First-principles data

Task: estimate the RPBE on rescaled rev-vdW-DF2 geometries result for subsurface interstitial C under the Al-terminated RuAl(100) surface (1.4 C atoms/nm², most stable site 2.15 to 4.3 Å deep) (remark: the same calculation in rev-vdW-DF2 missed its lab check on pure metals).
Answer: absorption energy (C taken from gaseous CH4 minus 2 H2, negative if exothermic) 2.70 eV and energy relative to C on the surface -0.11 eV

Task: estimate the r²SCAN+rVV10 on rescaled rev-vdW-DF2 geometries result for interstitially dissolved fluorine just under the stepped (321) face of molybdenum (F areal density 1.8 nm⁻², energetically preferred site between 2.15 and 4.3 Å deep) (remark: the same calculation in rev-vdW-DF2 missed its lab check on pure metals).
Answer: absorption energy (F taken from gaseous HF minus ½ H2, negative if exothermic) 3.95 eV and energy relative to F on the surface 6.13 eV

Q: What does BEEF-vdW on rescaled rev-vdW-DF2 geometries give for N absorbed interstitially just under the (111) surface of Rh (N areal density 1.8 nm⁻², energetically preferred site between 2.15 and 4.3 Å deep) (remark: the same calculation in rev-vdW-DF2 missed its lab check on pure metals)?
A: The absorption energy (N taken from gaseous NH3 minus 3/2 H2, negative if exothermic) is 2.66 eV and the energy relative to N on the surface is 2.11 eV.

Task: estimate the r²SCAN+rVV10 on rescaled rev-vdW-DF2 geometries result for interstitial O in the subsurface of Si-terminated TaSi2(10-12) (O areal density 1.0 nm⁻², energetically preferred site between 2.15 and 4.3 Å deep) (remark: the same calculation in rev-vdW-DF2 missed its lab check on pure metals).
Answer: absorption energy (O taken from gaseous H2O minus H2, negative if exothermic) 1.71 eV and energy relative to O on the surface 3.30 eV